DFT results

formula; system; method; remark; vertical level above valence band of Si0.5Ge0.5 (charge +2 to +1) [eV]; relaxation energy after the vertical transition (charge +2 to +1) [eV]; mass-weighted displacement ΔQ between the charge states (+2/+1) [amu^½ Å]
V_Si near the interface of SiO2 on a strain-relaxed Si0.5Ge0.5(001) substrate; 0.8 Å into the Si0.5Ge0.5 from interface 2, at a site bonded to 1 Ge + 2 O + 1 Si; HSE06 hybrid DFT; "one site in one model; one charge is only metastable; includes a wider rearrangement of the stack; this method missed its lab check"; -0.12; 0.17; 3.0